DFT results

monoclinic NbPtS₂Se₂ (Pm, no. 6), 2D slab, layer count 3; r2SCAN+D3(BJ)+SOC; calculated band gap Eg: 0.00 eV
SrLaAuGe (F-43m); HISS; near-Fermi-level density of states (DOS, window half-width ≈ 0.4 eV): 0.210 states/eV per atom
SrIrNiZn, (112̄0) surface slab, thickness of about 8 Å, with substitution of the outermost Ir by Ru; DFT-PBEsol; workfunction: 3.82 eV
hexagonal BaCa₃Pd (P6₃/mmc, no. 194); PET-MAD-S 1.6 (machine-learned potential); G_VRH: 10.30 GPa; Young's modulus (Voigt–Reuss–Hill average): 25.93 GPa; single-crystal elastic constant C11: 30.95 GPa; single-crystal elastic constant C12: 9.63 GPa; single-crystal elastic constant C13: 11.67 GPa; single-crystal elastic constant C33: 33.46 GPa
cubic TaRhCu₄ (F4̄3m, no. 216); DFT-PBEsol; near-Fermi-level density of states (DOS, window half-width ≈ 0.4 eV): 0.416 states/eV per atom
cubic silver arsenate (P4̄3n, no. 218), Fe replacing As, sublattice concentration 1/4; DFT (r2SCAN); lattice parameter a: 6.113 Å; average of the 4 shortest interatomic distances from the doping site: 1.739 Å; ΔV/V (per-atom volumes): -1.277 %
Hf₄Sb₂AsP, (112̄0) surface slab, thickness of about 8 Å, with substitution of the outermost P by Bi; hybrid DFT (HSE06); calculated band gap Eg: 0.00 eV
tetragonal dichromium boride; HISS; near-Fermi-level density of states (DOS, window half-width ≈ 0.4 eV): 0.359 states/eV per atom